Formula	Space group	Case	Functional	Remark	Result	measured
V-Pt compound V<sub>8</sub>Pt	I4/mmm	(101) surface, 11.4 Å thin film	HSE06	-	calculated energy band gap 0.00 eV	-
NbPtS<sub>4</sub> (niobium platinum sulfide)	P2/m	-	HSE06+D3(BJ)	-	average DOS within approximately ±0.4 eV of the Fermi level 0.408 states/eV per atom	-
Nb-Zn-Ga compound NbZn<sub>2</sub>Ga	P4/mmm	Zn<sub>Nb</sub><sup>0</sup> defect, 32 atoms/cell	optB88-vdW	-	average DOS within approximately ±0.4 eV of the Fermi level 0.278 states/eV per atom	-
IO<sub>2</sub>PbSb	-	(110) film, ~11 Å thick, indexed on the ordered crystal's axes, outermost I replaced by Br	HSE06	-	E<sub>vac</sub> − E<sub>CBM</sub> 3.10 eV	-
Ta-Mo compound Ta<sub>5</sub>Mo<sub>4</sub>	I4/mmm	(110) surface, 13.6 Å thin film	r2SCAN+SOC	-	work function 4.77 eV	-
Ta-Cr-Ru compound Ta<sub>2</sub>CrRu	Fm-3m	Mn<sub>Ru</sub> defect, site fraction 1/8	r2SCAN	-	ΔE<sub>sub</sub> 0.77 eV	-
MnIn2GeO6	R3	Sb substituting for Mn, 1 in 4	PBEsol	doubtful: the moment doesn't fit the electron count, so bands are partly filled on this k-mesh	average DOS within approximately ±0.4 eV of the Fermi level 0.052 states/eV per atom; spin polarisation in the vicinity of the Fermi level -13.47 %; cell spin magnetic moment 14.94 Bohr magnetons; largest on-site spin moment 4.147 Bohr magnetons	-
potassium hydrogen selenite(001) slab	P-1	11.7 Å thin film	PBEsol	-	E<sub>vac</sub> − E<sub>CBM</sub> 1.05 eV	-
Ti-Ga compound TiGa<sub>2</sub>	I4<sub>1</sub>/amd	-	PET-MAD-S 1.6 (machine-learned potential)	-	E<sub>form</sub> -0.49 eV atom⁻¹	-
Lu4PtCd	F-43m	neutral Cd vacancy, 24-atom cell, from the pure elements	PBEsol	-	energy of formation 2.05 eV	-
zircon-type CrO<sub>4</sub>Tm(110) slab	-	5.0 Å thin film	r2SCAN	-	largest on-site spin moment 1.829 Bohr magnetons	-
Cs<sub>3</sub>RbCu<sub>2</sub>P<sub>2</sub> (cesium rubidium copper phosphide)	Pm	As<sub>P</sub> defect (10-fold site), site fraction 1/8	r2SCAN+D4	-	ΔE<sub>sub</sub> -0.10 eV	-
Sc<sub>7</sub>NiCl<sub>12</sub> (scandium nickel chloride)	R-3	Zr<sub>Sc</sub> defect (next to 6 Cl), site fraction 1/14	HSE06	-	calculated energy of the lowest unoccupied state relative to the highest occupied state 0.445 eV; cell spin magnetic moment 3 Bohr magnetons; largest on-site spin moment 1.219 Bohr magnetons	-
HfTi2Te6	P-31m	sheet, 4 layers	SCAN+rVV10	doubtful	work function 4.97 eV	-
Pu-Al compound PuAl<sub>3</sub>	Pm-3m	-	HSE06	doubtful: the cells may be in different spin or electronic states, so their differences needn't come from the stated change	average DOS within approximately ±0.4 eV of the Fermi level 0.532 states/eV per atom; largest on-site spin moment 5.059 Bohr magnetons	-
BaRuIrGe<sub>2</sub> (barium ruthenium iridium germanide)	I-4m2	-	HSE06	-	average DOS within approximately ±0.4 eV of the Fermi level 0.312 states/eV per atom	-
baddeleyite-type titania(010) slab	P2<sub>1</sub>/c	7.3 Å thin film	PBEsol	-	valence band maximum below the vacuum level 5.72 eV	TiO2 (phase not stated): ionisation energy = 7.3 eV
C14 Laves phase ScTc<sub>2</sub>	P6<sub>3</sub>/mmc	V<sub>Sc</sub><sup>0</sup> defect, 36-atom supercell, Sc-rich conditions	optB88-vdW	doubtful: it includes the strain energy of another functional's geometry	energy of formation 4.15 eV	-
BaAgVTe<sub>3</sub> (barium silver vanadium telluride)	P2<sub>1</sub>/m	-	r2SCAN	-	shortest nearest-neighbor distance 2.770 angstrom	-
MgCdZn<sub>3</sub>O<sub>5</sub> (magnesium cadmium zinc oxide)	Cm	V<sub>O</sub><sup>0</sup> defect (site 4 of 5), 30-atom simulation cell, with respect to the elemental phases	optB88-vdW	doubtful: it includes the strain energy of another functional's geometry	energy of formation 3.86 eV	-
sodium orthothioborate	C2/c	V<sub>Na</sub><sup>0</sup> defect (site 1 of 2), 28 atoms/cell	r2SCAN	-	cell spin magnetic moment 1 Bohr magnetons; largest on-site spin moment 0.092 Bohr magnetons	-
ordered Hf<sub>0.5</sub>Ti<sub>0.5</sub>S<sub>2</sub>(100) slab	P2<sub>1</sub>	11.6 Å thin film	BLYP	-	E<sub>vac</sub> − E<sub>CBM</sub> 4.99 eV	-
Mg-Hf-Cu-Zn compound MgHfCuZn	F-43m	-	PBEsol	-	average DOS within approximately ±0.4 eV of the Fermi level 0.356 states/eV per atom	-
CaCu2SiS4	I-42m	Co substituting for Cu, 1 in 8	PBEsol	-	cell spin magnetic moment 2 Bohr magnetons; largest on-site spin moment 1.543 Bohr magnetons	-